When ordered Zr0.5Ti0.5Cl2Br2 (P2, no. 3) ((1,1) superlattice) is calculated with HSE06+D3 (remark: doubtful: two programs disagree under rev-vdW-DF2), the lattice constant b is 8.020 Å.